First-principles data

gas-phase reaction PbBr → Pb + Br; PBE0-D3(BJ) (remark: spin-orbit coupling is treated only roughly); reactant Pb-Br distance to the leaving group 2.600 Å; total bond order to the leaving ligand (Wiberg-Mayer analysis) 1.06; relaxed force constant of the bond that breaks 152 N/m; atoms-in-molecules (AIM) charge on the leaving ligand in the reactant -0.54 e; De to unrelaxed fragments 336 kJ mol⁻¹